First-principles data

Formula; System; Method; Remark; Principal ¹⁷⁷Hf hyperfine value (smallest in size) [MHz]; Principal ¹⁷⁷Hf hyperfine value (middle in size) [MHz]; Principal ¹⁷⁷Hf hyperfine value (largest in size) [MHz]
m-hafnium(IV) oxide; Si substituting for Hf paired with Cu at an interstitial site (Si(Hf)–Cu(i)), charge 0, spin 1/2, about C1 symmetry, nucleus: Hf with 7 O at 2.04 to 2.24 Å, 5.13 Å from the atom with the most spin; HSE06; "hardly checked against measurements for such a metal; the isotropic part lacks core polarization"; 6.34; 6.59; 8.18